Re₂NaCsO₈ (P3̄m1, trigonal) by r²SCAN shifted to the HSE06 gap -> ordinary refractive index at 589 nm 1.74, real part of the refractive index for E ∥ c at 589 nm 1.73
ZrTl₂Br₅F (I4mm, tetragonal) by r²SCAN+rVV10 shifted to the HSE06 gap -> ordinary refractive index at 589 nm 2.17, real part of the refractive index for E ∥ c at 589 nm 2.14
Ta₂LaO₅N (Pc, monoclinic) by r²SCAN shifted to the HSE06 gap -> index of refraction at 589 nm for light polarized 4° from the c-axis 2.28, refractive index for 589 nm light polarised parallel to the b-axis 2.32, n(589 nm) nearly ⊥ bc 2.50
UMgB₂O₇ (Pbcm, orthorhombic) by r²SCAN shifted to the HSE06 gap + spin-orbit coupling -> refractive index n along [100] at λ = 589 nm 1.75, refractive index for 589 nm light polarised parallel to the b-axis 1.73, real part of the refractive index for E ∥ c at 589 nm 1.77
KCaInCl4 (I4mm) by r²SCAN+rVV10 shifted to the HSE06 gap -> ordinary refractive index at 589 nm 1.79, real part of the refractive index for E ∥ c at 589 nm 1.82
Ti₁₉O₃₀ (P1, triclinic) by r²SCAN+U shifted to the HSE06 gap -> index of refraction at 589 nm for light polarized 27° from the c-axis 2.79, index of refraction at 589 nm along a principal axis tilted 30° from b 2.73, real part of the refractive index at 589 nm with the electric field 24° off the a axis 3.09
V₂Mg₄O₉ (P3̄c1, trigonal) by r²SCAN shifted to the HSE06 gap -> ordinary refractive index at 589 nm 2.31, real part of the refractive index for E ∥ c at 589 nm 2.22
ScCuBaSe₃ (Cmcm, orthorhombic) by r²SCAN shifted to the HSE06 gap -> refractive index n along [100] at λ = 589 nm 3.02, refractive index for 589 nm light polarised parallel to the b-axis 2.90, real part of the refractive index for E ∥ c at 589 nm 3.11
Bi6O7Cl3F (Pnma) by r²SCAN shifted to the HSE06 gap + spin-orbit coupling -> refractive index n along [100] at λ = 589 nm 2.37, refractive index for 589 nm light polarised parallel to the b-axis 2.51, real part of the refractive index for E ∥ c at 589 nm 2.36
YKGeSe₃ (P2₁/m, monoclinic) by r²SCAN+rVV10 shifted to the HSE06 gap -> index of refraction at 589 nm for light polarized 22° from the c-axis 2.57, real part of the refractive index at 589 nm with the electric field 40° off the a axis 2.69, refractive index for 589 nm light polarised parallel to the b-axis 4.15
C₂₈H₂₆N₄NiO₁₀ (P1̄, triclinic) by r²SCAN+rVV10 shifted to the HSE06 gap -> index of refraction at 589 nm along a principal axis tilted 39° from b 1.65, index of refraction at 589 nm for light polarized 49° from the c-axis 1.71, real part of the refractive index at 589 nm with the electric field 34° off the a axis 1.92
CsAgMgS2 (Cmme) by r²SCAN+rVV10 shifted to the HSE06 gap -> refractive index n along [100] at λ = 589 nm 2.19, refractive index for 589 nm light polarised parallel to the b-axis 2.14, real part of the refractive index for E ∥ c at 589 nm 2.21